DFT results

At the DFT-PBEsol level, Be$_4$TeO$_3$ (P-43m, no. 215) (remark: doubtful: the cell and its end members may not have kept one structure) shows a mixing energy relative to BeTe and BeO in the F-43m structure of 727.0 meV per atom.
At the PET-OMat-S (machine-learned potential) level, Be$_2$TeO (P-4m2, no. 115) (remark: doubtful: the cell and its end members may not have kept one structure) shows a mixing energy relative to BeTe and BeO in the F-43m structure of 658.5 meV per atom.